Calculated properties

Calculations on monoclinic F4Zr (space group P2/c) with LDA (remark: doubtful) yield a hole mass (harmonic mean over directions) of 4.486 m_e.